DFT results

formula & symmetry & functional & γ_surf [J m-2] \\
\hline
HfSiTa(131) slab & Fmmm, #69 & DFT-r2SCAN & 2.41 \\